Simulation summary

Formula & Case & Method & Remark & Result \\
\hline
SiGe (F-43m) with Be on 6.25% of the Si sites (1.5×10²¹ cm⁻³) & ordered alloy, periodic array of neutral dopants, at the undoped r2SCAN lattice, no spin-orbit coupling & HSE06 on r²SCAN geometries & not checked against measurements & EV − EF (undoped host with the same number of holes in jellium) 0.686 eV \\
P-doped 2H-WSe2 (P63/mmc) with 2.08% of Se sites substituted (6.7×10²⁰ cm⁻³) & bulk layered compound, periodic impurities in the neutral charge state, lattice vectors from r2SCAN+rVV10 before doping, SOC off & TASK on r²SCAN+rVV10 geometries & not checked against measurements & Fermi level penetration into the valence band (rigid bands of the pure host, same hole density) 0.300 eV; density of states at the Fermi energy for a rigid-band model of the pristine host with equal hole density 5.4e+21 per eV per cm³ \\